Simulation summary

## the coincidence interface of Al3Sc(111) with Ti(0001), matched at 1:4 surface cells, rotated by 0°, Ti strained by -1.6% and -1.6%
r2SCAN+rVV10 results
remark: not checked against measurements; an idealized interface
work of cleaving inside the Al3Sc, leaving its interfacial layer attached: 2.94 J/m²